DFT results

r2SCAN meta-GGA run on zirconium mononitride (#225), La dissolved, rich limits set by the pure elements or spontaneous vacancies, ignoring other compounds (remark: this method missed its lab check) finished: equilibrium activation energy of diffusion by Zr vacancies, from its most stable site (Zr-rich) = 6.35 eV, equilibrium activation energy of diffusion by Zr vacancies, from its most stable site (N-rich) = 4.14 eV